Simulation summary

formula & symmetry & case & functional & electronic contribution to the dielectric constant as entered in AMSET \\
\hline
CdAg2GeSe4 & I-4, tetragonal & temperature: 600, bands: hse06, carriers: electrons, doping: 19 & perturbation theory (r2SCAN) & 8.5 \\
HfGeO3 & R-3, rhombohedral & - & perturbation theory (r2SCAN) & 4.3 \\
guanajuatite (bismuth triselenide) & - & - & perturbation theory (r2SCAN) & 15.1 \\
MgNa2SiO4 & Pc, monoclinic & - & perturbation theory (r2SCAN) & 2.4 \\
TaI2Cl2 & Immm, orthorhombic & - & perturbation theory (r2SCAN) & 5.3 \\
Zn3HgSe4 & Pmn21, orthorhombic & temperature: 600, bands: hse06, carriers: holes, doping: 19 & perturbation theory (r2SCAN) & 7.2 \\
WTeSe & P-3m1, trigonal & temperature: 900, carriers: electrons, doping: 19 & r²SCAN & 12.8 \\
HgAg2GeSe2S2 & C2, monoclinic & - & perturbation theory (r2SCAN) & 9.2 \\
GaNaTe2 & I4/mcm, tetragonal & - & perturbation theory (r2SCAN) & 8.4 \\
Bi2Pb2O2S3 & C2/m, monoclinic & temperature: 900, bands: hse06, carriers: electrons, doping: 19 & perturbation theory (r2SCAN) & 10.0 \\
Bi2CaTe4 & R-3m, rhombohedral & - & perturbation theory (r2SCAN) & 13.9 \\
In2CuLiTe4 & I-4, tetragonal & - & perturbation theory (r2SCAN) & 8.8 \\
CaSc2Te4 & C2/m & temperature: 300, bands: hse06, carriers: holes, doping: 19 & perturbation theory (r2SCAN) & 8.7 \\
Bi2TeS2 & R3m, rhombohedral & - & perturbation theory (r2SCAN) & 15.0 \\
Ba11C2N10 & Pnn2, orthorhombic & temperature: 900, bands: hse06, carriers: holes, doping: 19 & perturbation theory (r2SCAN) & 6.2 \\
Mo2SeS3 & P3m1 & - & perturbation theory (r2SCAN) & 12.1 \\